hybrid DFT (HSE06) predicts that Co on Al's site in α-Al2O3 (R-3c) (charge +1, spin 1/2, about C3 symmetry, nucleus: Al with 6 O at 1.84 to 1.98 Å, 2.8 Å from the atom with the most spin, mean of 3 alike) (remark: the isotropic part lacks core polarization) has a principal ²⁷Al hyperfine value (smallest in size) of 4.01 MHz, a principal ²⁷Al hyperfine value (middle in size) of 4.14 MHz and a principal ²⁷Al hyperfine value (largest in size) of 7.75 MHz.